DFT results

With ωB97X-D3(BJ), we obtain for gaseous Te(OH)2⁺ (doublet, cation of: dihydroxotellurium) a ZPE of 0.707 eV, a min. harmonic vib. freq. of 133 1/cm and a highest harmonic vibrational frequency of 3784 1/cm.
Calculations on gaseous Ti(OtBu)2⁺ (doublet, cation of: bis(tert-butoxo)titanium) with ωB97X-D3(BJ) yield a ZPE of 6.886 eV.
With ωB97X-D3(BJ), we obtain for gaseous IrFCl⁺ (quintet, cation of: chlorofluoroiridium) a ZPE of 0.087 eV.
Calculations on gaseous InBr3(OMe2) (name: tribromo(dimethyl ether)indium) with ωB97X-D3(BJ) yield a ZPE of 2.313 eV.
Calculations on gaseous Ti(CF3)(OMe)3⁻ (doublet, anion of: trimethoxo(trifluoromethyl)titanium) with ωB97X-D3(BJ) yield a ZPE of 3.682 eV.
With ωB97X-D3(BJ), we obtain for gaseous HfH2⁺ (doublet, cation of: hafnium dihydride) a ZPE of 0.272 eV.
With ωB97X-D3(BJ), we obtain for gaseous GaEtCl2⁺ (doublet, cation of: dichloro(ethyl)gallium) a ZPE of 1.786 eV.
Calculations on gaseous AlCl3(OH2) (name: aquatrichloroaluminium) with ωB97X-D3(BJ) yield a ZPE of 0.831 eV, a min. harmonic vib. freq. of 106 1/cm and a highest harmonic vibrational frequency of 3865 1/cm.
With ωB97X-D3(BJ), we obtain for gaseous Si(O)H⁻ (singlet, anion of: hydridooxosilicon) a ZPE of 0.214 eV.
With ωB97X-D3(BJ), we obtain for gaseous HfCp2 (name: bis(cyclopentadienyl)hafnium) (remark: a ground state's spin is unsure) a ZPE of 4.577 eV.
Calculations on gaseous CF3CH2OCF2CHF2⁻ (doublet, in loosely held pieces, anion of: 1,1,2,2-tetrafluoroethyl 2,2,2-trifluoroethyl ether) with ωB97X-D3(BJ) yield a ZPE of 2.044 eV.
With ωB97X-D3(BJ), we obtain for gaseous W(CO)2(N2)⁺ (quartet, cation of: dicarbonyl(dinitrogen)tungsten) a ZPE of 0.650 eV, a min. harmonic vib. freq. of 56 1/cm and a highest harmonic vibrational frequency of 2453 1/cm.
Calculations on gaseous TiCl4(OH2)⁻ (doublet, anion of: aquatetrachlorotitanium) with ωB97X-D3(BJ) yield a ZPE of 0.824 eV, a min. harmonic vib. freq. of 42 1/cm and a highest harmonic vibrational frequency of 3801 1/cm.
With ωB97X-D3(BJ), we obtain for gaseous GeCl3(dmp)⁻ (doublet, anion of: trichloro(3-dimethylaminopropyl)germane) a ZPE of 4.699 eV.
With ωB97X-D3(BJ), we obtain for gaseous CrO2F2⁻ (doublet, anion of: difluorodioxochromium) a ZPE of 0.296 eV, a min. harmonic vib. freq. of 205 1/cm and a highest harmonic vibrational frequency of 1057 1/cm.
Calculations on gaseous MoSF3⁻ (triplet, anion of: trifluorosulfidomolybdenum) with ωB97X-D3(BJ) yield a ZPE of 0.184 eV, a min. harmonic vib. freq. of 74 1/cm and a highest harmonic vibrational frequency of 608 1/cm.